Simulation summary

Q: What does SG4 give for HfTa₂WC₄ in R3m, no. 160?
A: The DOS near EF (about ±0.4 eV) is 0.302 states/eV per atom.

Q: What does DFT-HSE06 give for Nb₁₀PtAu in P1̄, no. 2?
A: The DOS near EF (about ±0.4 eV) is 0.671 states/eV per atom and the E_mix (ref. Nb₅Pt and Nb₅Au, both C2/m) is 2.970 meV per atom.

Q: What does optPBE-vdW give for neutral antisite Ru on the Y sublattice in LaYRu₄ in F4̄3m, no. 216 (24-atom cell)?
A: The DOS near EF (about ±0.4 eV) is 1.454 states/eV per atom.

Q: What does DFT-PBEsol give for a neutral Au-on-Ni antisite in TbNi4Au in F-43m (24-atom cell)?
A: The DOS near EF (about ±0.4 eV) is 1.906 states/eV per atom, the spin polarization P close to the Fermi level is -65.87 %, the net spin magnetization integrated over the cell is 27.63 μ_B and the largest on-site spin moment is 6.034 μ_B.